Simulation summary

Ni_Hf in Hf2TeS6 in C2/m was studied in HSE06 hybrid DFT, where its transition level above valence band (0/-1) equals 0.29 eV, its transition level below conduction band (0/-1) equals 1.46 eV, its transition level above valence band (-1/-2) equals 0.54 eV and its transition level below conduction band (-1/-2) equals 1.21 eV. N vacancy in Ca4SiN4 in P21/c (site 4e at 0.4 0.53 0.6) was studied in HSE06 hybrid DFT (remark: further charges may be stable), where its transition level above valence band (+3/+2) equals 0.33 eV, its transition level below conduction band (+3/+2) equals 2.13 eV, its transition level above valence band (+2/+1) equals 1.13 eV and its transition level below conduction band (+2/+1) equals 1.33 eV. Within HSE06 hybrid DFT, N_As in Ca4As3 in Pbam (site multiplicity 8, Wyckoff letter i, coordinates 0.16, 0.18, 0.23) is found to have a transition level above valence band (+2/0) of 0.31 eV and a transition level below conduction band (+2/0) of 0.82 eV. Within HSE06 hybrid DFT, Al_Ge in ordered Ge0.25Si0.75O2 in P3221 (remark: further charges may be stable) is found to have a transition level above valence band (0/-1) of 1.31 eV and a transition level below conduction band (0/-1) of 5.66 eV. Ba vacancy in BaSr2GaO4F in I4/mcm was studied in r2SCAN with HSE06 band edges, where its transition level above valence band (-1/-2) equals 1.42 eV and its transition level below conduction band (-1/-2) equals 4.31 eV. A substitutional vanadium impurity at the indium site in AgCd2InSe4 in I-42m was studied in r2SCAN+rVV10 with HSE06 band edges, where its transition level above valence band (+1/0) equals 0.35 eV and its transition level below conduction band (+1/0) equals 0.84 eV. Within r2SCAN with HSE06 band edges, Li_Zn in CdZn2S3 in Cc (Wyckoff position 4a (0.0, 0.25, 0.5)) (remark: further charges may be stable) is found to have a transition level above valence band (+1/-1) of 0.15 eV and a transition level below conduction band (+1/-1) of 2.67 eV. Within r2SCAN with HSE06 band edges, F vacancy in Pb2(SO4)F2 in C2/c (remark: further charges may be stable) is found to have a transition level above valence band (+1/-1) of 3.33 eV and a transition level below conduction band (+1/-1) of 1.73 eV. Within DD-RSH-CAM, Vac_O in Hg2GeO4 in Fddd (remark: further charges may be stable) is found to have a transition level above valence band (+2/0) of 2.49 eV and a transition level below conduction band (+2/0) of 0.68 eV. Interstitial Au in Au2O3 in Fdd2 was studied in HSE06 hybrid DFT, where its transition level above valence band (+2/+1) equals 0.38 eV and its transition level below conduction band (+2/+1) equals 2.14 eV. Within HSE06 hybrid DFT, Ca on Ge's site in Ca5Ge3O11 in P-1 (site 2i at 0.45 0.43 0.27) is found to have a transition level above valence band (-1/-2) of 2.29 eV and a transition level below conduction band (-1/-2) of 2.90 eV. Within DD-RSH-CAM, Sn on Cd's site in BeCdSn2As4 in I-4 (remark: further charges may be stable) is found to have a transition level above valence band (+2/+1) of 0.84 eV, a transition level below conduction band (+2/+1) of 0.02 eV, a transition level above valence band (+1/0) of 0.86 eV and a transition level below conduction band (+1/0) of 0.00 eV.